| formula | symmetry | case | theory | remark | result |
|---|---|---|---|---|---|
| Ca2LaTaO6 | I4/m | - | RPBE | doubtful | hole effective mass mh* harmonically averaged over directions 1.566 m0 |
| Na2CuF4 | P2_1/c | ε_biax = +1.5% in the (100) plane, all other strains zero | DFT-PBEsol | doubtful | hole effective mass mh* harmonically averaged over directions 7.672 m0 |
| Pb3ICl5 | - | isolated sheet | revPBE | - | hole effective mass mh* harmonically averaged over directions 2.152 m0 |
| cubic plumbous fluoride | - | - | DFT-PBE | doubtful | hole effective mass mh* harmonically averaged over directions 5.664 m0 |
| HfZr2O6 | C2 | uniaxially strained by +2.4% along [100] | AM05 | doubtful | hole effective mass mh* harmonically averaged over directions 2.137 m0 |
| Pb7S4Se3 | R-3m | uniaxial [0001] strain of +2.25%, laterally clamped | DFT-PBE | - | hole effective mass mh* harmonically averaged over directions 0.154 m0; strain energy per atom 3.192 meV/atom; axial stress under uniaxial loading (tensile positive) 1.645 GPa |
| Ga2B2N3As | Pmm2 | P = 2 GPa | rVV10 | - | hole effective mass mh* harmonically averaged over directions 1.218 m0 |
| Sc2InGaO6 | R3 | uniaxially strained by -2.4% along [11-20] | DFT-PBEsol | doubtful | hole effective mass mh* harmonically averaged over directions 1.348 m0 |
| Sc4Ga3BN8 | Pm | - | GLLB-SC | - | hole effective mass mh* harmonically averaged over directions 1.260 m0 |
| AlB2PAs2 | P3m1 | - | DFT-PBEsol | - | hole effective mass mh* harmonically averaged over directions 0.309 m0 |
| Ga2SeS | - | sheet, +1% biaxial strain in its plane | DFT-r2SCAN | doubtful | hole effective mass mh* harmonically averaged over directions 2.741 m0 |
| calcium titanium trioxide | R-3 | - | rev-vdW-DF2 | doubtful | hole effective mass mh* harmonically averaged over directions 2.132 m0 |
| Li4SiGeO6 | Cm | uniaxially strained by -1.2% along [001] | DFT-PBEsol | - | hole effective mass mh* harmonically averaged over directions 2.404 m0; strain energy per atom 0.575 meV/atom; axial stress under uniaxial loading (tensile positive) -1.249 GPa |
| CuHgSBr | Pmma | - | DFT (LDA) | doubtful | hole effective mass mh* harmonically averaged over directions 0.901 m0 |
| lanthanum yttriate | P3m1 | uniaxial [0001] strain of +2%, laterally clamped | DFT-PBEsol | doubtful | hole effective mass mh* harmonically averaged over directions 1.711 m0 |
| ordered AlSb0.75As0.25 | P-43m | - | revPBE+D3(BJ) | - | hole effective mass mh* harmonically averaged over directions 0.183 m0 |
| Ga6AlP2As5 | R3m | uniaxially strained by +1% along [0001] | DFT-PBEsol | - | hole effective mass mh* harmonically averaged over directions 0.132 m0; strain energy per atom 0.859 meV/atom; axial stress under uniaxial loading (tensile positive) 1.363 GPa |
| RuO4 | C2/c | - | r2SCAN+D3(BJ) | doubtful | hole effective mass mh* harmonically averaged over directions 4.439 m0 |
| SnCdO2 | P4mm | at 3 GPa | DFT-PBE | doubtful | hole effective mass mh* harmonically averaged over directions 0.514 m0 |
| Sc2InAlN4 | Pmmm | P = 10 GPa | DFT (LDA) | - | hole effective mass mh* harmonically averaged over directions 0.430 m0 |
| HfZrSiGeO8 | Imm2 | - | DFT-PBE | - | hole effective mass mh* harmonically averaged over directions 1.665 m0 |
| cesium lead iodide dibromide | P4/mmm | - | DFT-r2SCAN | - | hole effective mass mh* harmonically averaged over directions 0.168 m0 |
| Mo4SeTe7 | P3m1 | +1% biaxial strain in the (0001) plane | DFT (LDA) | doubtful: the gap is so narrow that the bands may be inverted | hole effective mass mh* harmonically averaged over directions 1.095 m0 |
| scheelite lanthanum orthoniobate | - | +4.5% [110]/[001] shear strain | DFT-PBE | doubtful | hole effective mass mh* harmonically averaged over directions 2.290 m0 |